Q: What does hybrid DFT (HSE06) give for orthorhombic Mg2Rh3In (Cmmm) (-2.25% uniaxial deformation along [100], cell otherwise fixed)?
A: The density of states within about 0.2 eV of the Fermi energy is 0.309 states/eV per atom, the strain energy E_s is 6.240 meV atom⁻¹ and the applied uniaxial stress (σ > 0 for tension) is -6.082 GPa.

Q: What does optPBE-vdW give for MnSi2 (P6422)?
A: The density of states within about 0.2 eV of the Fermi energy is 0.384 states/eV per atom, the spin polarization ratio near the Fermi energy is 92.89 %, the G_VRH is 94.62 GPa, the Young's modulus E in the Hill approximation is 241.1 GPa, the stiffness matrix element C11 is 327.2 GPa and the stiffness matrix element C12 is 73.70 GPa.

Q: What does DFT (PBEsol) give for MgAg3 (Pmmm)?
A: The calculated E_g is 0.00 eV.

Q: What does DFT (r2SCAN) give for rhombohedral CaHOF (R3m) ((0001)-plane biaxial strain: +0.8%)?
A: The lattice strain perpendicular to the (0001) planes is -0.489 %.

Task: estimate the vdW-DF3-opt1 result for trigonal Ca2Al2Se5 (P-3m1) (remark: without LO-TO splitting).
Answer: highest Γ-point phonon frequency 461 1/cm

Q: What does DFT (PBEsol) give for monoclinic PbZnSeTe (Cc)?
A: The hole conductivity effective mass (directional harmonic mean) is 0.387 m_e, the G_VRH is 13.24 GPa, the Young's modulus E in the Hill approximation is 35.14 GPa, the Poisson's ratio from the Hill-averaged bulk and shear moduli is 0.328 and the longitudinal sound speed in the polycrystalline material is 2.713 km s⁻¹.

Task: estimate the hybrid DFT (HSE06) result for trigonal Sr3Ag2Mg2P4 (P-3m1) ((10-10)-plane biaxial strain: +2%).
Answer: mean atomic volume 24.1 Å³ per atom

Q: What does PET-MAD-S 1.6 (machine-learned potential) give for rhombohedral Sc2SnTe (R3m)?
A: The stiffness matrix element C44 is 40.44 GPa, the Poisson's ratio from the Hill-averaged bulk and shear moduli is 0.330, the longitudinal sound speed in the polycrystalline material is 3.983 km s⁻¹, the isotropic aggregate V_S is 2.005 km s⁻¹ and the Debye temperature derived from elastic moduli is 226.6 K.

Task: estimate the MACE-MPA-0 (machine-learned potential) result for tetragonal TaNi6Sn (P4/mmm).
Answer: mean atomic volume 12.6 Å³ per atom

Task: estimate the PET-MAD-S 1.6+D3(BJ) (machine-learned potential) result for rhombohedral Cd2Hg3STe4 (R3m).
Answer: stiffness matrix element C44 7.17 GPa, Poisson's ratio from the Hill-averaged bulk and shear moduli 0.393, longitudinal sound speed in the polycrystalline material 2.863 km s⁻¹, isotropic aggregate V_S 1.203 km s⁻¹ and Debye temperature derived from elastic moduli 126.6 K

Q: What does DFT (LDA) give for MgZn3Se4 (P-43m)?
A: The hole conductivity effective mass (directional harmonic mean) is 0.268 m_e, the G_VRH is 25.45 GPa, the Young's modulus E in the Hill approximation is 67.58 GPa, the stiffness matrix element C11 is 86.47 GPa and the stiffness matrix element C12 is 54.88 GPa.

Q: What does DFT (r2SCAN) give for HgSn4Se5 (I4/m) (remark: doubtful: it includes the strain energy of another functional's geometry)?
A: The enthalpy of formation is -0.34 eV per atom.

Q: What does PET-OMat-S (machine-learned potential) give for rhombohedral Hf2InN (R3m)?
A: The mean atomic volume is 17.0 Å³ per atom.

Task: estimate the DFT (r2SCAN) result for orthorhombic LuO3 (Cmcm).
Answer: a 3.858 Å, length of lattice vector b 12.98 Å, unit-cell parameter c 3.591 Å, D_calc 8.237 g/cm3, mean nearest-neighbor separation 1.748 Å and shortest Lu–X distance (X in the first shell) 2.171 Å

Q: What does DFT (r2SCAN) give for monoclinic CaGeAs2O8 (C2/m)?
A: The mean electronic dielectric constant ε_∞ is 3.203 and the static refractive index n(0) averaged over directions is 1.790.

Task: estimate the DFT (r2SCAN) result for triclinic BaSr3N4Cl2 (P1).
Answer: mean atomic volume 20.9 Å³ per atom